Q: What does PBEsol ΔSCF on r2SCAN+rVV10 geometries give for a surface Ru atom (bonded to H, 6 Al and 4 Ru, and to Si of the adsorbate; 0.1 Å above the adsorbate-free surface's top heavy atom; one of 2 alike) beside reacted SiH3(NEt2) (split into C4H11NSi (on Al and Ru) and 2 × H (on Ru)) on bare RuAl(110) (coverage 1.00 per nm²) (remark: its lab check passed, but had no case like this; other products may be lower)?
A: The Ru 3d5/2 binding energy shift relative to the substrate peak is 0.24 eV.